HISS gives interstitial N in wurtzite GaN (P63mc) (net spin 2 μB at charge +1 and 1 μB at charge 0) (remark: such values missed their lab check) a Franck–Condon shift d_FC in charge state +1, from the geometry of charge state 0 of 1.06 eV, a Huang-Rhys parameter for charge state +1, from the relaxed geometry of charge state 0 of 26, an effective phonon frequency ħΩ for charge state +1 in the +1/0 configuration coordinate diagram of 37 meV, a Franck–Condon shift d_FC in charge state 0, from the geometry of charge state +1 of 0.93 eV, a Huang-Rhys parameter for charge state 0, from the relaxed geometry of charge state +1 of 22 and an effective phonon frequency ħΩ for charge state 0 in the +1/0 configuration coordinate diagram of 38 meV.

DD-r2SCAN predicts that a substitutional Os impurity at the Si site (Os_Si) in alpha-quartz SiO2 (net spin 3 μB at charge -1 and 2 μB at charge -2, in a metastable form at charge -1) (remark: such values missed their lab check) has a Franck–Condon shift d_FC in charge state -1, from the geometry of charge state -2 of 3.59 eV and a Franck–Condon shift d_FC in charge state -2, from the geometry of charge state -1 of 0.92 eV.

DD-r2SCAN predicts that a substitutional Mo impurity at the Zr site (Mo_Zr) in monoclinic ZrO2 (#14) (net spin 0 μB at charge +2 and 1 μB at charge +1) (remark: such values missed their lab check) has a Franck–Condon shift d_FC in charge state +2, from the geometry of charge state +1 of 0.93 eV, a Huang-Rhys parameter for charge state +2, from the relaxed geometry of charge state +1 of 17, an effective phonon frequency ħΩ for charge state +2 in the +2/+1 configuration coordinate diagram of 48 meV, a Franck–Condon shift d_FC in charge state +1, from the geometry of charge state +2 of 1.01 eV, a Huang-Rhys parameter for charge state +1, from the relaxed geometry of charge state +2 of 19 and an effective phonon frequency ħΩ for charge state +1 in the +2/+1 configuration coordinate diagram of 48 meV.

HISS predicts that Ru on Hf's site in monoclinic HfO2 (P21/c) (net spin 2 μB at charge 0 and 1 μB at charge -1) (remark: such values missed their lab check) has a Franck–Condon shift d_FC in charge state 0, from the geometry of charge state -1 of 0.91 eV, a Huang-Rhys parameter for charge state 0, from the relaxed geometry of charge state -1 of 16, an effective phonon frequency ħΩ for charge state 0 in the 0/-1 configuration coordinate diagram of 50 meV, a Franck–Condon shift d_FC in charge state -1, from the geometry of charge state 0 of 0.93 eV, a Huang-Rhys parameter for charge state -1, from the relaxed geometry of charge state 0 of 17 and an effective phonon frequency ħΩ for charge state -1 in the 0/-1 configuration coordinate diagram of 50 meV.

r2SCAN meta-GGA predicts that a substitutional Se impurity at the C site (Se_C) in 4H-SiC (#186) (on the hexagonal site of C, net spin 0 μB at charge +2 and 1 μB at charge +1) (remark: such values missed their lab check) has a Franck–Condon shift d_FC in charge state +2, from the geometry of charge state +1 of 0.62 eV, a Huang-Rhys parameter for charge state +2, from the relaxed geometry of charge state +1 of 12, an effective phonon frequency ħΩ for charge state +2 in the +2/+1 configuration coordinate diagram of 48 meV, an effective phonon frequency ħΩ for charge state +1 in the +2/+1 configuration coordinate diagram of 39 meV and a photoluminescence linewidth at 0 K for recombination of a valence-band hole with the defect in charge state +1 of 0.47 eV.

HISS gives a N antisite on the Al site (N_Al) in wurtzite AlN (net spin 1 μB at charge +3 and 0 μB at charge +2, in a metastable form at charge +2) (remark: such values missed their lab check) a Franck–Condon shift d_FC in charge state +3, from the geometry of charge state +2 of 0.94 eV, a Huang-Rhys parameter for charge state +3, from the relaxed geometry of charge state +2 of 14, an effective phonon frequency ħΩ for charge state +3 in the +3/+2 configuration coordinate diagram of 59 meV, a Franck–Condon shift d_FC in charge state +2, from the geometry of charge state +3 of 0.96 eV, a Huang-Rhys parameter for charge state +2, from the relaxed geometry of charge state +3 of 14 and an effective phonon frequency ħΩ for charge state +2 in the +3/+2 configuration coordinate diagram of 62 meV.

DD-r2SCAN gives a substitutional Os impurity at the Si site (Os_Si) in β-Si3N4 (net spin 2 μB at charge +2 and 1 μB at charge +1) (remark: the spin is unsure; such values missed their lab check) a Franck–Condon shift d_FC in charge state +2, from the geometry of charge state +1 of 0.57 eV, a Huang-Rhys parameter for charge state +2, from the relaxed geometry of charge state +1 of 6.9, an effective phonon frequency ħΩ for charge state +2 in the +2/+1 configuration coordinate diagram of 68 meV, a Franck–Condon shift d_FC in charge state +1, from the geometry of charge state +2 of 0.59 eV, a Huang-Rhys parameter for charge state +1, from the relaxed geometry of charge state +2 of 7.0 and an effective phonon frequency ħΩ for charge state +1 in the +2/+1 configuration coordinate diagram of 70 meV.

r2SCAN meta-GGA predicts that a C–As defect pair (C_i–As_Si) in diamond cubic Si (#227) (net spin 0 μB at charge +1 and 1 μB at charge 0, in a metastable form at charge 0) (remark: such values missed their lab check) has a Franck–Condon shift d_FC in charge state +1, from the geometry of charge state 0 of 0.13 eV, a Huang-Rhys parameter for charge state +1, from the relaxed geometry of charge state 0 of 5.6, an effective phonon frequency ħΩ for charge state +1 in the +1/0 configuration coordinate diagram of 23 meV, a Franck–Condon shift d_FC in charge state 0, from the geometry of charge state +1 of 0.05 eV, a Huang-Rhys parameter for charge state 0, from the relaxed geometry of charge state +1 of 2.7 and an effective phonon frequency ħΩ for charge state 0 in the +1/0 configuration coordinate diagram of 19 meV.

DD-r2SCAN gives a substitutional Br impurity at the O site (Br_O) in alpha-Al2O3 (net spin 0 μB at charge +1 and 1 μB at charge 0) (remark: one charge is never the lowest (negative U); such values missed their lab check) a Franck–Condon shift d_FC in charge state +1, from the geometry of charge state 0 of 3.27 eV.

HISS predicts that a vacancy–Si defect pair (Vac_O–Si_Ga) in ZnGaInO4 (#10) (with its cations ordered, on the O site with 2 Ga + 2 Zn neighbours at a mean 1.99 Å, net spin 1 μB at charge +2 and 0 μB at charge +1, in a metastable form at charge +2) (remark: one charge is never the lowest (negative U); the pair isn't bound at some charges; such values missed their lab check) has a Franck–Condon shift d_FC in charge state +2, from the geometry of charge state +1 of 1.48 eV, a Huang-Rhys parameter for charge state +2, from the relaxed geometry of charge state +1 of 70, an effective phonon frequency ħΩ for charge state +2 in the +2/+1 configuration coordinate diagram of 18 meV, a Franck–Condon shift d_FC in charge state +1, from the geometry of charge state +2 of 1.34 eV, a Huang-Rhys parameter for charge state +1, from the relaxed geometry of charge state +2 of 55 and an effective phonon frequency ħΩ for charge state +1 in the +2/+1 configuration coordinate diagram of 21 meV.

r2SCAN meta-GGA gives a vacancy–C defect pair (Vac_Si–C_Si) in zinc-blende Si0.5Ge0.5 (an ordered alloy, net spin 0 μB at charge 0 and 1 μB at charge -1) (remark: the same atoms are lower as another defect; the spin is unsure; such values missed their lab check) a Franck–Condon shift d_FC in charge state 0, from the geometry of charge state -1 of 0.12 eV, a Huang-Rhys parameter for charge state 0, from the relaxed geometry of charge state -1 of 12, an effective phonon frequency ħΩ for charge state 0 in the 0/-1 configuration coordinate diagram of 10 meV, a Franck–Condon shift d_FC in charge state -1, from the geometry of charge state 0 of 0.08 eV, a Huang-Rhys parameter for charge state -1, from the relaxed geometry of charge state 0 of 11 and an effective phonon frequency ħΩ for charge state -1 in the 0/-1 configuration coordinate diagram of 7 meV.

DD-r2SCAN predicts that a substitutional Ir impurity at the Ga site (Ir_Ga) in CuAu-type In0.5Ga0.5As (net spin 0 μB at charge +2 and 1 μB at charge +1) (remark: such values missed their lab check) has a Franck–Condon shift d_FC in charge state +2, from the geometry of charge state +1 of 0.14 eV, a Huang-Rhys parameter for charge state +2, from the relaxed geometry of charge state +1 of 11, an effective phonon frequency ħΩ for charge state +2 in the +2/+1 configuration coordinate diagram of 11 meV, a Franck–Condon shift d_FC in charge state +1, from the geometry of charge state +2 of 0.14 eV, a Huang-Rhys parameter for charge state +1, from the relaxed geometry of charge state +2 of 11 and an effective phonon frequency ħΩ for charge state +1 in the +2/+1 configuration coordinate diagram of 12 meV.